Computed values

crystal	case	theory	remark	result
5-layer stack of GaSe in AbbA CaaC AbbA CaaC AbbA stacking	sites labeled bottom to top, uppercase for anions and lowercase for cations	r²SCAN+rVV10	not checked against measurements	valence band maximum relative to the vacuum above (at 0.04 of the way from Γ to K) -5.443 eV; share of the valence band maximum on layer 1 from the bottom 9 %; share of the valence band maximum on layer 2 from the bottom 25 %; share of the valence band maximum on layer 3 from the bottom 33 %; share of the valence band maximum on layer 4 from the bottom 25 %; share of the valence band maximum on layer 5 from the bottom 9 %
a 5-layer stack of WS2 in AbA BaB AbA BaB AbA stacking	sites lettered from the bottom, anions in capitals	optB86b-vdW	not checked against measurements	valence band maximum relative to the vacuum above -5.345 eV; conduction band minimum relative to the vacuum above -4.252 eV
stack of α-In2Se3-type In2S3 (fourfold side down), α-In2Se3-type In2S3 (fourfold side down) and α-In2Se3-type In2S3 (fourfold side up) (bottom to top) in AbBcA BaAcB AcBbA stacking	sites labeled bottom to top, uppercase for anions and lowercase for cations	LDA	not checked against measurements; rough, as the gap is nearly or fully closed	valence band maximum relative to the vacuum above -5.379 eV; conduction band minimum relative to the vacuum above -5.578 eV
a 5-layer stack of WSe2 in AbA BcB CbC BcB CbC stacking	sites lettered from the bottom, anions in capitals	r²SCAN+rVV10	not checked against measurements	valence band maximum relative to the vacuum above (at Γ) -5.072 eV; share of the valence band maximum on layer 1 from the bottom 4 %; share of the valence band maximum on layer 2 from the bottom 24 %; share of the valence band maximum on layer 3 from the bottom 39 %; share of the valence band maximum on layer 4 from the bottom 27 %; share of the valence band maximum on layer 5 from the bottom 6 %
bilayer of WSSe (Se-W-S from the bottom) on MoSSe (S-Mo-Se from the bottom) in AbA CbC stacking	site letters run upward, cations lowercase and anions uppercase, layers constrained to equal in-plane lattice constants	optB86b-vdW	not checked against measurements	valence band maximum relative to the vacuum above -5.941 eV; conduction band minimum relative to the vacuum above -4.544 eV
monolayer H-MoTe2 on a polar monolayer of α-In2Se3-type Ga2S3	1×1 on 1×1 cells, the polar layer strained to fit, the polar layer's dipole away from H-MoTe2, which lies on its sixfold side	rev-vdW-DF2 with spin-orbit coupling	not checked against measurements	valence band maximum relative to the vacuum above (at K) -4.979 eV; share of the valence band maximum on layer 1 from the bottom 2 %; share of the valence band maximum on layer 2 from the bottom 98 %; conduction band minimum relative to the vacuum above (at M) -4.811 eV; share of the conduction band minimum on layer 1 from the bottom 92 %; share of the conduction band minimum on layer 2 from the bottom 8 %
3-layer stack of H-MoTe2 in AbA BcB CaC stacking	sites labeled bottom to top, uppercase for anions and lowercase for cations	r²SCAN+rVV10	not checked against measurements	valence band maximum relative to the vacuum above (at Γ) -5.068 eV; share of the valence band maximum on layer 1 from the bottom 13 %; share of the valence band maximum on layer 2 from the bottom 58 %; share of the valence band maximum on layer 3 from the bottom 29 %; conduction band minimum relative to the vacuum above (at K) -3.994 eV; share of the conduction band minimum on layer 1 from the bottom 100 %
a 4-layer stack of BN in Ab Bc Cb Ac stacking	sites lettered from the bottom, anions in capitals	optB86b-vdW	not checked against measurements	valence band maximum relative to the vacuum above -6.007 eV; conduction band minimum relative to the vacuum above -1.879 eV
bilayer of α-In2Se3-type Ga2S3 (fourfold side up) on α-In2Se3-type Ga2S3 (fourfold side down) in AbBcA BcAaB stacking	sites labeled bottom to top, uppercase for anions and lowercase for cations	r²SCAN+rVV10	not checked against measurements	valence band maximum relative to the vacuum above (at 0.31 of the way from Γ to M) -5.545 eV; share of the valence band maximum on layer 1 from the bottom 50 %; share of the valence band maximum on layer 2 from the bottom 50 %; conduction band minimum relative to the vacuum above (at 0.92 of the way from Γ to M) -3.428 eV; share of the conduction band minimum on layer 1 from the bottom 50 %; share of the conduction band minimum on layer 2 from the bottom 50 %
a 3-layer stack of WSi2N4 in AbBcBbA BaAcAaB AbBcBbA stacking	sites lettered from the bottom, anions in capitals	rev-vdW-DF2	not checked against measurements	valence band maximum relative to the vacuum above -5.279 eV; conduction band minimum relative to the vacuum above -3.277 eV
rhombohedral-stacked MoSe2 bilayer in the AbA BcB configuration	biaxial strain ε = -2%, site order: bottom to top, uppercase = anion	optB86b-vdW	not checked against measurements	valence band maximum relative to the vacuum above -5.396 eV; conduction band minimum relative to the vacuum above -4.161 eV
ML MoSe2/ML In2S3 vdW heterostructure (In2S3 in the polar α-In2Se3 phase)	cells: 2×2 on √3×√3, twist: 30°, polar layer: strained to match, dipole away from MoSe2, sixfold side at the interface	optB86b-vdW	not checked against measurements; rough, as the gap is nearly or fully closed	valence band maximum relative to the vacuum above -5.486 eV; conduction band minimum relative to the vacuum above -5.462 eV
a stack of MoS2, WS2 and WS2 (bottom to top) in AbA CaC AbA stacking	sites lettered from the bottom, anions in capitals, strained to a common lattice	HSE06 on r²SCAN+rVV10 geometries	not checked against measurements	valence band maximum relative to the vacuum above (at Γ) -5.661 eV; share of the valence band maximum on layer 1 from the bottom 13 %; share of the valence band maximum on layer 2 from the bottom 58 %; share of the valence band maximum on layer 3 from the bottom 28 %; conduction band minimum relative to the vacuum above (at K) -4.202 eV; share of the conduction band minimum on layer 1 from the bottom 100 %
stack of α-In2Se3 (fourfold side down), α-In2Se3 (fourfold side down) and α-In2Se3 (fourfold side up) (bottom to top) in AbBcA CbBaC AcBbA stacking	sites labeled bottom to top, uppercase for anions and lowercase for cations	LDA	not checked against measurements; rough, as the gap is nearly or fully closed	valence band maximum relative to the vacuum above -5.110 eV; conduction band minimum relative to the vacuum above -5.194 eV
ML WSe2/ML Ga2Se3 vdW heterostructure (Ga2Se3 in the polar α-In2Se3 phase)	cells: 2×2 on √3×√3, twist: 30°, polar layer: strained to match, dipole away from WSe2, sixfold side at the interface	HSE06 on r²SCAN+rVV10 geometries	not checked against measurements	valence band maximum relative to the vacuum above (at K in the supercell's folded zone) -5.491 eV; share of the valence band maximum on layer 1 from the bottom 0.00 %; share of the valence band maximum on layer 2 from the bottom 100 %; conduction band minimum relative to the vacuum above (at Γ in the supercell's folded zone) -4.789 eV; share of the conduction band minimum on layer 1 from the bottom 96 %; share of the conduction band minimum on layer 2 from the bottom 4 %
an antiparallel bilayer of HfSe2 in AbC AcB stacking	sites lettered from the bottom, anions in capitals	r²SCAN+rVV10	not checked against measurements	valence band maximum relative to the vacuum above (at Γ) -5.837 eV; share of the valence band maximum on layer 1 from the bottom 78 %; share of the valence band maximum on layer 2 from the bottom 22 %; conduction band minimum relative to the vacuum above (at M) -4.971 eV; share of the conduction band minimum on layer 1 from the bottom 2 %; share of the conduction band minimum on layer 2 from the bottom 98 %
4-layer stack of InSe in AbbA BccB CaaC AbbA stacking	sites labeled bottom to top, uppercase for anions and lowercase for cations	rev-vdW-DF2 with spin-orbit coupling	not checked against measurements	valence band maximum relative to the vacuum above (at 0.15 of the way from Γ to K) -5.609 eV; share of the valence band maximum on layer 1 from the bottom 15 %; share of the valence band maximum on layer 2 from the bottom 34 %; share of the valence band maximum on layer 3 from the bottom 35 %; share of the valence band maximum on layer 4 from the bottom 16 %; conduction band minimum relative to the vacuum above (at Γ) -5.033 eV
monolayer MoS2 supported on a monolayer of polar α-phase In2Se3	√7×√7 on 2×2 cells, rotated by 19°, the polar layer strained to fit, the polar layer's dipole towards MoS2, which lies on its fourfold side	rev-vdW-DF2	not checked against measurements	valence band maximum relative to the vacuum above -5.570 eV; conduction band minimum relative to the vacuum above -4.791 eV
WSSe/WSe2 heterobilayer with AbA CbC stacking (top layer S-W-Se from the bottom up)	site letters run upward, cations lowercase and anions uppercase, layers constrained to equal in-plane lattice constants	LDA	not checked against measurements	valence band maximum relative to the vacuum above -4.742 eV; conduction band minimum relative to the vacuum above -3.634 eV
AbbA BaC-stacked antiparallel heterobilayer of ZrS2 on GaSe	site letters run upward, cations lowercase and anions uppercase, layers constrained to equal in-plane lattice constants	HSE06 on r²SCAN+rVV10 geometries	not checked against measurements	valence band maximum relative to the vacuum above (at 0.17 of the way from Γ to K) -6.311 eV; share of the valence band maximum on layer 1 from the bottom 92 %; share of the valence band maximum on layer 2 from the bottom 8 %; conduction band minimum relative to the vacuum above (at M) -5.042 eV; share of the conduction band minimum on layer 1 from the bottom 1 %; share of the conduction band minimum on layer 2 from the bottom 99 %
a bilayer of H-MoSTe (S-Mo-Te from the bottom) on WSe2 in AbA BcB stacking	sites lettered from the bottom, anions in capitals, strained to a common lattice	LDA	not checked against measurements	valence band maximum relative to the vacuum above -3.823 eV; conduction band minimum relative to the vacuum above -3.545 eV
2L-WSe2 on 1L-MoSe2 (AbA BaB AbA stacking)	site letters run upward, cations lowercase and anions uppercase, layers constrained to equal in-plane lattice constants	rev-vdW-DF2	not checked against measurements	valence band maximum relative to the vacuum above -5.155 eV; conduction band minimum relative to the vacuum above -4.099 eV
5-layer stack of MoS2 in AbA BcB CaC AbA CaC stacking	sites labeled bottom to top, uppercase for anions and lowercase for cations	r²SCAN+rVV10	not checked against measurements	valence band maximum relative to the vacuum above (at Γ) -5.507 eV; share of the valence band maximum on layer 1 from the bottom 1 %; share of the valence band maximum on layer 2 from the bottom 12 %; share of the valence band maximum on layer 3 from the bottom 36 %; share of the valence band maximum on layer 4 from the bottom 41 %; share of the valence band maximum on layer 5 from the bottom 10 %
a 3-layer stack of GaS in AbbA BccB AbbA stacking	sites lettered from the bottom, anions in capitals	HSE06 on r²SCAN+rVV10 geometries	not checked against measurements	valence band maximum relative to the vacuum above (at 0.12 of the way from Γ to M) -6.347 eV; share of the valence band maximum on layer 1 from the bottom 24 %; share of the valence band maximum on layer 2 from the bottom 52 %; share of the valence band maximum on layer 3 from the bottom 24 %; conduction band minimum relative to the vacuum above (at M) -3.677 eV; share of the conduction band minimum on layer 1 from the bottom 18 %
SnSe2 (top)/ZrSe2 (bottom) bilayer with antiparallel alignment and AbC AcB stacking	site letters run upward, cations lowercase and anions uppercase, layers constrained to equal in-plane lattice constants	rev-vdW-DF2 with spin-orbit coupling	not checked against measurements	valence band maximum relative to the vacuum above (at Γ) -5.621 eV; share of the valence band maximum on layer 1 from the bottom 98 %; share of the valence band maximum on layer 2 from the bottom 2 %; conduction band minimum relative to the vacuum above (at M) -5.409 eV; share of the conduction band minimum on layer 1 from the bottom 3 %; share of the conduction band minimum on layer 2 from the bottom 97 %
antiparallel bilayer of GaSe-type AlTe on InSe in AbbA CbbC stacking	site letters run upward, cations lowercase and anions uppercase, layers constrained to equal in-plane lattice constants	rev-vdW-DF2	not checked against measurements	valence band maximum relative to the vacuum above -5.371 eV; conduction band minimum relative to the vacuum above -4.406 eV
ML CuInP2S6 (CuInP2S6 prototype)	initially polar structure relaxed under +4% biaxial strain, P pointing up	HSE06 on r²SCAN+rVV10 geometries	not checked against measurements	valence band maximum relative to the vacuum above (at K) -6.651 eV; conduction band minimum relative to the vacuum above (at Γ) -4.301 eV
a parallel bilayer of PtS2 on HfS2 in AbC BcA stacking	sites lettered from the bottom, anions in capitals, strained to a common lattice	optB86b-vdW	not checked against measurements	valence band maximum relative to the vacuum above -6.375 eV; conduction band minimum relative to the vacuum above -5.383 eV
monolayer SnSe (SnS type)	under +2% biaxial strain, relaxed from a polar initial structure	PBEsol	not checked against measurements	valence band maximum relative to the vacuum above -4.448 eV; conduction band minimum relative to the vacuum above -3.615 eV
anti-aligned ZrSe2 bilayer in the AbC AcB registry	compressive normal stress of 1 GPa across the layers, letters run bottom to top, capital letters denote anions	optB86b-vdW	not checked against measurements	valence band maximum relative to the vacuum above -5.610 eV; conduction band minimum relative to the vacuum above -5.292 eV
anti-aligned PtSe2 bilayer in the AbC AcB registry	compressive normal stress of 4 GPa across the layers, letters run bottom to top, capital letters denote anions	r²SCAN+rVV10	not checked against measurements	valence band maximum relative to the vacuum above (at 0.21 of the way from Γ to K) -5.107 eV; share of the valence band maximum on layer 1 from the bottom 53 %; share of the valence band maximum on layer 2 from the bottom 47 %; conduction band minimum relative to the vacuum above (at 0.50 of the way from Γ to M) -4.525 eV; share of the conduction band minimum on layer 1 from the bottom 46 %; share of the conduction band minimum on layer 2 from the bottom 55 %
a parallel bilayer of PtSe2 on GaSe in AbbA BcA stacking	sites lettered from the bottom, anions in capitals, strained to a common lattice	LDA	not checked against measurements	valence band maximum relative to the vacuum above -5.568 eV; conduction band minimum relative to the vacuum above -4.507 eV